DFT results

one S dopant at a first-layer Pd lattice site of the Pd(111) slab
functional: rev-vdW-DF2
remark: this method missed its lab check on pure metals
formation energy of substitutional S on the Pd site relative to H<sub>2</sub>S(g) − H<sub>2</sub>(g) and Pd(s): -1.05 eV
E<sub>seg</sub> (vs. equivalent site 4.5 Å deep, negative when this site is preferred): -0.99 eV

bulk solid phase of ZnF<sub>2</sub> (P42/mnm), etch reaction ZnF2(s) + HCl(g) → ZnFCl(g) + HF(g)
functional: rev-vdW-DF2//r2SCAN+rVV10
remark: only r2SCAN+rVV10 has a lab check's verdict
ΔE<sub>rxn</sub> per atom removed (overall reaction): 1.55 eV

Si-H bond cleavage in SiH<sub>2</sub>(GeH<sub>3</sub>)-H (a cluster model of SiGe) by F⁻ in aqueous solution, with 3 extra explicit water molecules and 1 M etchant, via an associative route
functional: r2SCAN-D4/SMD//B3LYP-D4
remark: this method missed its lab check
ΔG(separated reactants → reactant complex) at 25 °C: 33.3 kJ mol⁻¹
activation free energy from the separated reactants to the first transition state (Si–F bond formation) at 25 °C: 53.0 kJ mol⁻¹
free energy ΔG of the reaction intermediate referenced to infinitely separated reactants (adduct, 25 °C): 44.0 kJ mol⁻¹
Gibbs free energy of TS2 (Si–H bond cleavage with H transfer) relative to the separated reactants at 25 °C: 98.6 kJ mol⁻¹
Gibbs energy ΔG of the post-reactive complex relative to the reactants at infinite separation (25 °C): -25.8 kJ mol⁻¹

a-SiO<sub>2</sub> with a surface OH coverage of 4.1 per nm², inhibitor layer of pyridine (bound by pyridine → pyridine*), supercell area of 1.45 nm²
functional: ωB97M-V//r2SCAN+rVV10
remark: r2SCAN+rVV10 missed its lab check on layers' densities and losses; one more molecule would fit; one patch of a glass that a learned potential made; the slab has a lower form; this layer may not form
saturation coverage, until sites run out or further molecules gain over 0.5 eV less than the first: 2.8 molecules per nm²

H:Si<sub>0.5</sub>Ge<sub>0.5</sub>(100)-(2×1) with both atoms of every dimer singly H-terminated, C atom (in C2H5O; bonded to 2 H, O and C) of reacted MeCHO (turned into C2H5O (with H from the slab, on Si)), coverage 0.82 × 10¹⁴ cm⁻²
functional: r2SCAN+rVV10
remark: one random arrangement of the alloy; other products may be lower
r(C-H): 1.10 Å
r(C-O): 1.43 Å
bonded C–C distance: 1.51 Å
height relative to the topmost heavy atom of the surface before adsorption: 1.8 Å

Ir (iridium) (Fm-3m, #225), pure shear stress on the (110) plane in the [001] direction
functional: r²SCAN
remark: past the first instability in r2SCAN
strain perpendicular to the slip plane at a shear strain of 14%: 0.8 %
strain perpendicular to the slip plane at a shear strain of 17.5%: 1.3 %
strain perpendicular to the slip plane at a shear strain of 21%: 1.7 %
strain perpendicular to the slip plane at a shear strain of 24.5%: 1.9 %
strain perpendicular to the slip plane at a shear strain of 26.2%: 2.0 %
strain perpendicular to the slip plane at a shear strain of 28%: 1.8 %

Ni<sub>2</sub>ZrAl (Fm-3m, #225)
functional: r²SCAN
remark: not checked against measurements; the lattice has imaginary phonons at 295 K in one or more functionals
ρ₀λ product (constant mean free path approximation): 9.51 ×10⁻¹⁶ Ω m²

gaseous RuCpH(CO), name: carbonyl(cyclopentadienyl)hydridoruthenium
functional: ωB97X-D3(BJ)
shortest center-to-ligand Ru-C distance: 1.864 Å
maximum centre-to-ligand Ru–C distance: 2.270 Å
center–ligand internuclear distance R(Ru–H): 1.604 Å
C–Ru–Ct angle (Ct = cyclopentadienyl centroid): 129 degrees
angle C-Ru-H: 86 degrees
Cp(centroid)–Ru–H: 123 degrees

unsupported (11-20) slab of corundum-type α-Ga<sub>2</sub>O<sub>3</sub> (space group R-3c) containing 2 cation layers, pristine surface, indexed using lattice parameters 5.0, 5.0 and 13.4 Å
functional: one-shot HSE06 on r2SCAN+rVV10 orbitals and geometries
remark: this method missed its lab check; it may have no barrier to the lower form; only metastable; the k-mesh can miss a band edge
E<sub>vac</sub> − E<sub>VBM</sub>(bulk) averaged over both surfaces: 9.09 eV

Al at the Σ11 (332)[1-10] symmetric tilt grain boundary of fcc Cu, solute replacing Cu at 3.6 Å from the GB plane, coverage of 1 atom per 1.20 nm²
functional: r²SCAN
remark: this method missed its lab check
solute binding energy relative to a substitutional site in bulk Cu, negative if bound: -0.02 eV

bare Co(0001), reaction MoCl4* → MoCl3* + Cl* (further dissociation; following MoCl5 → MoCl4* + Cl*; the grafted Mo is bonded to seven Co of the surface), 0.84 nm² cell
functional: RPBE//r2SCAN+rVV10
remark: not checked against measurements
reaction barrier: 0.14 eV
activation energy for the back reaction: 0.04 eV
maximum uphill energy along the reaction pathway, from any state to any later one: 0.14 eV

monoclinic hafnia, Al<sub>Hf</sub> center, +1 charge state, 1 × 10²⁰ defects per cm³, excluding phonon scattering by free carriers
functional: r2SCAN + T-matrix and Boltzmann transport
remark: this method missed its lab check on dopants that give free carriers; the defect's scattering is probably a little low; the host's anharmonic force constants fit less well than usual
⟨τ<sub>ph</sub>-def⁻¹⟩ at 1.5 THz: 26 ns⁻¹
⟨τ<sub>ph</sub>-def⁻¹⟩ at 2 THz: 100 ns⁻¹
⟨τ<sub>ph</sub>-def⁻¹⟩ at 3 THz: 67 ns⁻¹
⟨τ<sub>ph</sub>-def⁻¹⟩ at 4 THz: 95 ns⁻¹
⟨τ<sub>ph</sub>-def⁻¹⟩ at 6 THz: 110 ns⁻¹
⟨τ<sub>ph</sub>-def⁻¹⟩ at 8 THz: 130 ns⁻¹

tricarbonyl(2,3-dimethylbutadiene)ruthenium adsorbed on bare α-MoO3(010), molecular adsorption, coverage 0.77 nm⁻²
functional: RPBE-D3//r2SCAN+rVV10
remark: not checked against measurements; the gap nearly closes, so it's sensitive to the cell and method
E<sub>ads</sub> (negative for stable adsorption): -0.52 eV

InGaZnO<sub>4</sub> (IGZO) (P2/m, #10), V<sub>In</sub> center, Ga and Zn ordered in rows, charge -2, spin 1/2, on the In site with 6 O at a mean 2.19 Å, about Cs symmetry, nucleus: O with 1 Zn at 2.02 Å and 2 In at 2.23 Å, with the most spin
functional: r2SCAN on HSE06 geometries
remark: in a test radical the isotropic part was over 25% off the all-electron value
isotropic part of the ¹⁷O hyperfine tensor: -92.2 MHz
¹⁷O dipolar hyperfine coupling T (A∥ = a<sub>iso</sub> + 2T): -115 MHz

wurtzite GaN containing 8.33 at.% lanthanum relative to total cations, (0001) thin film under +1% biaxial strain, one quasirandom Ga<sub>44</sub>La<sub>4</sub>N<sub>48</sub> supercell
functional: r²SCAN
remark: not checked against measurements
k<sub>t</sub>^2: 2.6 %

wurtzite AlN co-doped with Mg (16.7% of cation sites) and Zr (16.7% of cation sites), (0001) film, -3% biaxial strain, one Al<sub>32</sub>Mg<sub>8</sub>Zr<sub>8</sub>N<sub>48</sub> SQS, single-domain
functional: DFT-LDA
remark: not checked against measurements
e33: 1.75 C/m²
e31: -0.78 C/m²
e15: -0.62 C/m²
thin-film piezoelectric stress constant e31,f (clamped): -1.54 C/m²

the gas-phase ion-pair formation e⁻ + LaOBr → LaBr⁺ + O⁻ + e⁻
functional: PBE0-D3(BJ)//ωB97X-D3(BJ)
remark: not checked against measurements
thermochemical onset at 0 K: 11.81 eV

Al$_2$Sc (No. 227), off-center substitutional Cl at the Al site
functional: r²SCAN
remark: not checked against measurements
relative formation energy of Cl (most stable site = 0) under extreme Al-rich conditions, at which a native defect forms at no energy cost: 1.24 eV
relative formation energy of Cl (most stable site = 0) under extreme Sc-rich conditions, at which a native defect forms at no energy cost: 0.00 eV
E<sub>f</sub> − E<sub>f</sub>,min for Cl sites at mid-range chemical potentials: 0.00 eV

WI<sub>4</sub>* on W(110)
functional: rev-vdW-DF2
remark: some starts fell apart, so it may be short-lived
zero-point energy change on adsorption (ΔZPE): 0.02 eV
q<sub>ads</sub> (Bader): -1.12 e
ΔΦ<sub>ads</sub> at an area of 1.14 nm² per adsorbate: -0.97 eV
largest harmonic frequency of the adsorbed species: 160 cm⁻¹

solid Al(thf)Br3, molecular crystal, space group P21, an ordered model of a disordered crystal
functional: rev-vdW-DF2
remark: this method missed its lab check on differences between like compounds; this functional's sublimation energies depend on the pseudopotentials
ΔE<sub>sub</sub> (static, no vibrations): 107.1 kJ mol⁻¹
ΔH<sub>sub</sub>(298 K): 103.2 kJ mol⁻¹
energy cost of breaking up the lattice into free molecules without geometry relaxation: 115.6 kJ mol⁻¹
energy of the gas-phase optimised molecule relative to the isolated molecule in its crystal conformation: -8.4 kJ mol⁻¹

surface decomposition of SiBr<sub>3</sub>CH<sub>3</sub>* to SiBr<sub>2</sub>CH<sub>3</sub>* + Br* on the Si termination of NbSi<sub>2</sub>(10-12)
functional: optB88-vdW//rev-vdW-DF2
remark: the same calculation in rev-vdW-DF2 missed its lab check; the surface itself rearranges
reaction barrier measured from the adsorbed reactant: 0.39 eV
TS energy vs. gas-phase reactant: -0.17 eV

pre-reaction complex of the gas-phase ligand exchange NbF<sub>5</sub> + Al(CH<sub>3</sub>)<sub>2</sub>Cl → NbClF<sub>4</sub> + Al(CH<sub>3</sub>)<sub>2</sub>F, spin multiplicity 1
functional: ωB97X-D3(BJ)
entropy difference ΔS vs. free reactants (298 K, 1 bar): -182.5 J/(mol K)
Nb–C bond length (additional bond between the reactants): 2.35 Å
Mayer bond order of the additional Nb–C bond between the two reactants: 0.71
net charge of the first reactant fragment from Hirshfeld population analysis: -0.02 e

reaction Mo(C6H6)2* → Mo(cyclo[CCHCHCHCHCH])(C6H6)* + H* on Mo(110) precovered with 4.6 NH per nm², A = 1.75 nm²
functional: harmonic transition-state theory on optB88-vdW//rev-vdW-DF2
remark: the same calculation in rev-vdW-DF2 missed its lab check on clean surfaces' barriers; may be too fast, as any rise to the separated fragments isn't counted
log10 k<sub>f</sub>(200 °C) in s⁻¹: 4.8
log10 k<sub>f</sub>(300 °C) in s⁻¹: 6.3
log10 k<sub>f</sub>(400 °C) in s⁻¹: 7.3

Mn at the fcc Rh Σ9 (114)[1-10] symmetric tilt GB, one solute per 1.23 nm² of boundary area
functional: r²SCAN
remark: not checked against measurements; the host has moments that may be an artifact; the fracture surfaces are metastable
segregation energy to the free surface, referenced to a substitutional solute in bulk Rh, most favourable site on either fracture surface (negative favours segregation): -0.46 eV